Simulation summary

| formula | space group | system | method | remark | result |
|---|---|---|---|---|---|
| pair of neutral He and Se atoms in vacuum | - | lowest-lying state found, measured from the free-atom dissociation limit | scalar-relativistic Hartree-Fock | not checked against measurements | interatomic potential energy U(r) at r = 1.3 Å 4.342 eV; interatomic potential energy U(r) at r = 1.4 Å 3.452 eV; interatomic potential energy U(r) at r = 1.5 Å 2.923 eV; interatomic potential energy U(r) at r = 1.6 Å 2.603 eV; interatomic potential energy U(r) at r = 1.8 Å 1.683 eV; interatomic potential energy U(r) at r = 2 Å 0.919 eV |
| 5-atom W nucleus on an Ir(111) substrate | - | unreacted with the surface | r2SCAN+rVV10 | this method missed its lab check | energy of the heaped or upright form less the flat-lying form 1.23 eV |
| low-density amorphous structure of InGaZnO$_4$ at 5.24 grams per cubic centimetre | - | defect-free, melt-quenched sample 7 | HSE06 ΔSCF on r2SCAN geometries | such values missed their lab check; a learned potential made the glass | avg. O 1s − In 3d BE separation shift (sample minus In$_2$O$_3$ crystal) 0.28 eV; shift in mean XPS binding energy difference (O 1s − Ga 2p), referenced to crystalline β-phase Ga$_2$O$_3$ -0.13 eV; avg. O 1s − Zn 2p BE separation shift (sample minus ZnO crystal) -0.10 eV |
| SiCl$_2$I$_2$(a) → SiCl$_2$I(a) + I(a) on the Si-terminated (111) face of CoSi$_2$ | - | - | harmonic transition-state theory on rev-vdW-DF2 | this method missed its lab check on barriers | log10 of the rate constant of the forward reaction in s⁻¹ at 200 °C 9.4; log10 of the rate constant of the forward reaction in s⁻¹ at 300 °C 10.0; log10 of the rate constant of the forward reaction in s⁻¹ at 400 °C 10.5; log10 k$_b$ (s⁻¹ per site, unit coverages) at 300 °C -2.4; log10 of the reactive sticking coefficient at 300 °C -2.6 |
| gas-phase ion-pair formation e⁻ + GeCl2(OMe) → GeCl2⁻ + OCH3⁺ (rearranged) + e⁻ | - | - | r2SCAN-D4//ωB97X-D3(BJ) | not checked against measurements | thermodynamic threshold (T = 0 K) 7.61 eV |
| polar orthorhombic (Pca21) ZrO2 with In on 12.5% of the cation sites and compensating vacancies on 3.12% of the O sites | - | stress-free, one quasi-random Zr28In4O62 cell, single domain, axis 1 the long one and 3 along the polarization as counted from fluorite | DFT (PBEsol) | not checked against measurements | stiffness coefficient C11 313 GPa; stiffness coefficient C22 348 GPa; stiffness coefficient C33 340 GPa; stiffness coefficient C23 124 GPa; stiffness coefficient C13 100 GPa; stiffness coefficient C12 133 GPa |
| the reaction HCl* + O* → OH* + Cl* on Al-terminated Al3Ta(110) | - | - | optB88-vdW//rev-vdW-DF2 | not checked against measurements | Δ$_r$E for separately adsorbed species -1.21 eV |
| α-quartz SiO2 | P3221 | C on O's site next to C on Si's site, charge +1, spin 1/2, about C1 symmetry | DD-PBE0 on HSE06 geometries | - | total spin-up minus spin-down population of the C atoms 0.70 electrons; total spin-up minus spin-down population of the O atoms 0.28 electrons; total spin-up minus spin-down population of the Si atoms 0.01 electrons |